DFT results

When Zn impurity in N3 Nb4 (space group I4/mmm, tetragonal) (chemical potentials bounded by the elemental phases or spontaneous vacancy formation, competing compounds not considered) is calculated with r2SCAN (remark: not checked against measurements; this route is in doubt), the Nb-rich equilibrium activation enthalpy of interstitial diffusion, with its most stable site as the zero of energy is 5.20 eV and the N-rich equilibrium activation enthalpy of interstitial diffusion, with its most stable site as the zero of energy is 6.82 eV.

We ran optB86b-vdW on r2SCAN geometries on Ir impurity in N1 Nb1 (space group P-6m2, hexagonal) (chemical potentials bounded by the elemental phases or spontaneous vacancy formation, competing compounds not considered) (remark: not checked against measurements) and found that its Nb-rich equilibrium activation enthalpy of interstitial diffusion, with its most stable site as the zero of energy is 8.42 eV and its N-rich equilibrium activation enthalpy of interstitial diffusion, with its most stable site as the zero of energy is 11.09 eV.

When Mg impurity in Si1 Ti1 (space group Pnma, orthorhombic) (chemical potentials bounded by the elemental phases or spontaneous vacancy formation, competing compounds not considered) is calculated with RPBE on r2SCAN geometries (remark: not checked against measurements), the Ti-rich equilibrium activation enthalpy of interstitial diffusion, with its most stable site as the zero of energy is 5.94 eV and the Si-rich equilibrium activation enthalpy of interstitial diffusion, with its most stable site as the zero of energy is 6.22 eV.

We ran RPBE on r2SCAN geometries on Zn impurity in Ta (space group Im-3m, cubic) (remark: the same calculation in r2SCAN missed its lab check) and found that its Q_int (equilibrium, from the most stable site) is 3.66 eV.

We ran r2SCAN on Al impurity in N1 Ta1 (space group P-62m, hexagonal) (chemical potentials bounded by the elemental phases or spontaneous vacancy formation, competing compounds not considered) (remark: not checked against measurements; may not be converged with the cell's size; this route is in doubt) and found that its Ta-rich equilibrium activation enthalpy of interstitial diffusion, with its most stable site as the zero of energy is 8.73 eV and its N-rich equilibrium activation enthalpy of interstitial diffusion, with its most stable site as the zero of energy is 11.43 eV.

We ran RPBE on r2SCAN geometries on Ge impurity in Si3 Ti5 (space group P63/mcm, hexagonal) (chemical potentials bounded by the elemental phases or spontaneous vacancy formation, competing compounds not considered) (remark: not checked against measurements) and found that its Ti-rich equilibrium activation enthalpy of interstitial diffusion, with its most stable site as the zero of energy is 4.10 eV and its Si-rich equilibrium activation enthalpy of interstitial diffusion, with its most stable site as the zero of energy is 2.41 eV.

We ran r2SCAN on Rh impurity in C1 W2 (space group P-31m, trigonal) (chemical potentials bounded by the elemental phases or spontaneous vacancy formation, competing compounds not considered) (remark: not checked against measurements) and found that its W-rich equilibrium activation enthalpy of interstitial diffusion, with its most stable site as the zero of energy is 4.92 eV and its C-rich equilibrium activation enthalpy of interstitial diffusion, with its most stable site as the zero of energy is 4.96 eV.

We ran PBEsol on r2SCAN geometries on dissolved Cr in W (space group Pm-3n) (remark: the same calculation in r2SCAN missed its lab check) and found that its Q_int (equilibrium, from the most stable site) is 6.11 eV.

We ran PBEsol on r2SCAN geometries on Ca impurity in N5 Ta4 (space group I4/m, tetragonal) (chemical potentials bounded by the elemental phases or spontaneous vacancy formation, competing compounds not considered) (remark: not checked against measurements) and found that its Ta-rich equilibrium activation enthalpy of interstitial diffusion, with its most stable site as the zero of energy is 5.67 eV and its N-rich equilibrium activation enthalpy of interstitial diffusion, with its most stable site as the zero of energy is 7.54 eV.

We ran optB86b-vdW on r2SCAN geometries on dissolved Re in TiB2 (space group P6/mmm) (rich limits set by the pure elements or spontaneous vacancies, ignoring other compounds) (remark: not checked against measurements; may not be converged with the cell's size; this route is in doubt) and found that its Ti-rich equilibrium activation enthalpy of interstitial diffusion, with its most stable site as the zero of energy is 10.17 eV and its B-rich equilibrium activation enthalpy of interstitial diffusion, with its most stable site as the zero of energy is 13.46 eV.

When dissolved Pt in VN (space group P-6m2) (rich limits set by the pure elements or spontaneous vacancies, ignoring other compounds) is calculated with PBEsol on r2SCAN geometries (remark: not checked against measurements), the V-rich equilibrium activation enthalpy of interstitial diffusion, with its most stable site as the zero of energy is 9.11 eV and the N-rich equilibrium activation enthalpy of interstitial diffusion, with its most stable site as the zero of energy is 11.86 eV.

When Sb impurity in N1 Ta2 (space group P-31m, trigonal) (chemical potentials bounded by the elemental phases or spontaneous vacancy formation, competing compounds not considered) is calculated with r2SCAN (remark: not checked against measurements), the Ta-rich equilibrium activation enthalpy of interstitial diffusion, with its most stable site as the zero of energy is 5.83 eV and the N-rich equilibrium activation enthalpy of interstitial diffusion, with its most stable site as the zero of energy is 7.37 eV.